r2SCAN+rVV10 predicts that PuCe3K4S8 in R-3m has an average net Bader charge per K atom of 0.81 e, an average net Bader charge per Ce atom of 1.88 e, an average net Bader charge per Pu atom of 1.84 e and an average net Bader charge per S atom of -1.34 e.
r²SCAN gives Pd2Mg3Ca2 in C2/m an average net Bader charge per Ca atom of 1.32 e, an average net Bader charge per Mg atom of 1.06 e and an average net Bader charge per Pd atom of -2.90 e.
r²SCAN gives Ag5SbS6 in C2/m an average net Bader charge per Ag atom of 0.54 e, an average net Bader charge per Sb atom of 1.63 e and an average net Bader charge per S atom of -0.72 e.
r²SCAN predicts that RbTa3O12Se2 in P-3m1 has an average net Bader charge per Rb atom of 0.92 e, an average net Bader charge per Ta atom of 3.07 e, an average net Bader charge per Se atom of 2.08 e and an average net Bader charge per O atom of -1.19 e.